Computed values

- Mo2WB6 in R-3m: hybrid DFT (HSE06) average DOS within approximately ±0.2 eV of the Fermi level 0.254 states/eV per atom
- Zr3RuAl3Sn2 in P-62m: DFT-PBEsol average DOS within approximately ±0.2 eV of the Fermi level 0.620 states/eV per atom, G_Hill 52.92 GPa, VRH-averaged elastic modulus E 137.6 GPa, C11 156.6 GPa, C12 89.04 GPa, C13 86.11 GPa
- VIr3 in P63/mmc: hybrid DFT (HSE06) average DOS within approximately ±0.2 eV of the Fermi level 0.302 states/eV per atom
- RhGe2 in Fm-3m: WC average DOS within approximately ±0.2 eV of the Fermi level 0.411 states/eV per atom, average Fermi velocity 7.238 10⁵ m/s
- Hf2InC in R-3m: DFT (r2SCAN) average DOS within approximately ±0.2 eV of the Fermi level 0.214 states/eV per atom, average Fermi velocity 6.920 10⁵ m/s, free-carrier plasma energy averaged over all directions 4.278 eV, in-plane Drude plasma frequency 5.010 eV, bare c-axis plasma frequency ωp,c 2.170 eV, directionally averaged resistivity–mean free path product 20.15 10⁻¹⁶ Ω m²
- Hf2TiTe6 in R-3: DFT (r2SCAN) average DOS within approximately ±0.2 eV of the Fermi level 0.326 states/eV per atom
- Heusler HfPd2Sn in Fm-3m, +1.6% equibiaxial strain in (001), other strain components zero: hybrid DFT (HSE06) average DOS within approximately ±0.2 eV of the Fermi level 0.307 states/eV per atom, average Fermi velocity 6.288 10⁵ m/s, ΔE vs. the undeformed cell 8.700 meV per atom, half-trace of the in-plane stress tensor (compression negative) 4.776 GPa
- CaIrGaAl in R3m: DFT (r2SCAN) average DOS within approximately ±0.2 eV of the Fermi level 0.356 states/eV per atom, average Fermi velocity 5.992 10⁵ m/s, free-carrier plasma energy averaged over all directions 4.549 eV, in-plane Drude plasma frequency 5.510 eV, bare c-axis plasma frequency ωp,c 1.170 eV, directionally averaged resistivity–mean free path product 18.05 10⁻¹⁶ Ω m²
- SrIr2In2 in I4/mmm: r2SCAN+rVV10 average DOS within approximately ±0.2 eV of the Fermi level 0.427 states/eV per atom
- Ga3Al2AsBi4 in Imm2: r2SCAN+D4 average DOS within approximately ±0.2 eV of the Fermi level 0.032 states/eV per atom
- RhPd3 in I4/mmm, fixed RhCu3 cell: vdW-DF2 average DOS within approximately ±0.2 eV of the Fermi level 1.846 states/eV per atom, average Fermi velocity 2.637 10⁵ m/s
- W3Cr in Cmmm: DFT (r2SCAN) average DOS within approximately ±0.2 eV of the Fermi level 0.500 states/eV per atom, average Fermi velocity 6.214 10⁵ m/s
- YZr3 in P4/mmm: DFT-PBEsol average DOS within approximately ±0.2 eV of the Fermi level 1.542 states/eV per atom, average Fermi velocity 2.697 10⁵ m/s, free-carrier plasma energy averaged over all directions 4.292 eV, in-plane Drude plasma frequency 4.233 eV, bare c-axis plasma frequency ωp,c 4.407 eV, directionally averaged resistivity–mean free path product 9.827 10⁻¹⁶ Ω m²
- Cd2GeSiBi4 in I-4: SOGGA average DOS within approximately ±0.2 eV of the Fermi level 0.086 states/eV per atom
- La3GaO in Pm-3m, fixed La3AlO cell: DFT (LDA) average DOS within approximately ±0.2 eV of the Fermi level 0.619 states/eV per atom
- CsRbZn2Bi2 in P4mm: r2SCAN-L average DOS within approximately ±0.2 eV of the Fermi level 0.152 states/eV per atom
- Y4Pt3Pd in P4/mmm: DFT (LDA) average DOS within approximately ±0.2 eV of the Fermi level 0.593 states/eV per atom
- Ta2NbCN2 in Pm: DFT-PBEsol average DOS within approximately ±0.2 eV of the Fermi level 0.228 states/eV per atom, G_Hill 172.2 GPa, VRH-averaged elastic modulus E 434.2 GPa, Voigt-Reuss-Hill Poisson ratio ν_VRH 0.261, speed of sound (longitudinal, polycrystalline) 6.682 km/s, transverse sound velocity vt of the polycrystalline aggregate 3.799 km/s
- LaYGaZn in F-43m: OFR2 average DOS within approximately ±0.2 eV of the Fermi level 0.821 states/eV per atom, average Fermi velocity 2.938 10⁵ m/s
- RuRhPtAl3 in Amm2, (001) biaxial strain, ε = -3%: AM05 average DOS within approximately ±0.2 eV of the Fermi level 0.205 states/eV per atom
- LaRhPb3 in I4mm: hybrid DFT (HSE06) average DOS within approximately ±0.2 eV of the Fermi level 0.296 states/eV per atom
- MnAu2 in I4/mmm, fixed TiAu2 cell: hybrid DFT (HSE06) average DOS within approximately ±0.2 eV of the Fermi level 0.304 states/eV per atom, near-EF spin polarization -22.90 %, maximum local spin moment 4.412 Bohr magnetons; vs measured: unstrained MnAu2 (CaC2 type, I4/mmm): ordered moment 3 μB (for Mn)
- alpha-WC: DFT (LDA) average DOS within approximately ±0.2 eV of the Fermi level 0.149 states/eV per atom
- WMo in Cmmm, fixed TaMo cell: DFT-PBEsol average DOS within approximately ±0.2 eV of the Fermi level 0.553 states/eV per atom, average Fermi velocity 7.350 10⁵ m/s
- ZrMo5 in Cmmm: DFT-PBEsol average DOS within approximately ±0.2 eV of the Fermi level 0.490 states/eV per atom, G_Hill 98.27 GPa, VRH-averaged elastic modulus E 259.0 GPa, free-carrier plasma energy averaged over all directions 6.429 eV, directionally averaged resistivity–mean free path product 9.342 10⁻¹⁶ Ω m², Voigt-Reuss-Hill Poisson ratio ν_VRH 0.318
- Ti3Mo3Al2 in Pmm2: TM average DOS within approximately ±0.2 eV of the Fermi level 1.339 states/eV per atom
- B2 CoGa in Pm-3m: OFR2 average DOS within approximately ±0.2 eV of the Fermi level 0.677 states/eV per atom, average Fermi velocity 2.601 10⁵ m/s
- Ti2AlN in P63/mmc, -1% uniaxial strain along [1-100]: rVV10 average DOS within approximately ±0.2 eV of the Fermi level 0.476 states/eV per atom
- Ca3In2Sn in Cmmm: r2SCAN+rVV10 (remark: doubtful) average DOS within approximately ±0.2 eV of the Fermi level 0.289 states/eV per atom
- ScNiZn4 in P-6m2, on the lattice of YNiZn4: hybrid DFT (HSE06) average DOS within approximately ±0.2 eV of the Fermi level 0.401 states/eV per atom
- La2NiCu in Amm2: r2SCAN+rVV10 average DOS within approximately ±0.2 eV of the Fermi level 0.929 states/eV per atom, average Fermi velocity 3.341 10⁵ m/s
- Al3Ni2 in Immm, (100) biaxial strain, ε = +1%: r2SCAN+rVV10 average DOS within approximately ±0.2 eV of the Fermi level 0.420 states/eV per atom, ΔE vs. the undeformed cell 2.129 meV per atom, half-trace of the in-plane stress tensor (compression negative) 2.552 GPa